MACE-MPA-0 (machine-learned potential) gives BaLaAuO4 in I4mm (on the lattice of BaLaCuO4) a lowest Γ-point phonon frequency excluding acoustic modes (imaginary reported as negative) of -41.67 1/cm.
TPSSh predicts that TiAuIn in F-43m has a computed minimum direct energy gap of 1.103 eV.
DFT (r2SCAN) predicts that ZrP in R3m (remark: doubtful) has a ρ(300 K) of 39 uOhm cm.
hybrid DFT (HSE06) gives Ga4B2N4AsP in Cm a ΔH_f of -0.4 eV/atom.
DFT (PBEsol) predicts that half-Heusler TiNiSi (remark: without LO-TO splitting) has a highest optical phonon frequency at Γ of 343 1/cm.
DFT (PBEsol) predicts that NaBrF2 in P63/mmc (at p = 4 GPa) (remark: doubtful) has a mean high-frequency relative permittivity of 2.596 and a static refractive index n(0) averaged over directions of 1.611.
DFT (r2SCAN) gives CuAl2AsSe2 in I-4m2 a lowest Γ-point phonon frequency excluding acoustic modes (imaginary reported as negative) of 66.27 1/cm.
DFT (r2SCAN) predicts that SiGe in P3m1 has a unit cell dimension a of 3.914 Å, a c-axis lattice parameter of 16.05 Å, a ρ of 3.925 g/cm3, an average nearest-neighbor distance of 2.399 Å, a distance from silicon to the closest atom in its first coordination shell of 2.398 Å and a first-shell Si bond distance (max.) of 2.417 Å.
PET-MAD-S 1.6 (machine-learned potential) gives BaSc2ZnSe5 in I4/mcm a ΔH_f of -1.7 eV/atom.
LDA (VWN) predicts that Y2N in R-3m has a D(E) averaged from about 0.2 eV below to about 0.2 eV above E_F of 0.899 states/eV per atom and a mean magnitude of the group velocity on the Fermi surface of 2.724 10⁵ m/s.
DFT (PBEsol) predicts that CoNi in Pm-3m has a computed VBM–CBM gap of 0.0 eV.
hybrid DFT (HSE06) gives FrKI2 in R-3m a computed VBM–CBM gap of 4.6 eV.